{"compound": "HfZr2N3", "space_group": "Cmmm, orthorhombic", "method": "PET-OMat-S (machine-learned potential)", "speed of sound (shear waves, polycrystal) [km/s]": 3.760, "elastic-constant Debye temperature T_D [K]": 544.6}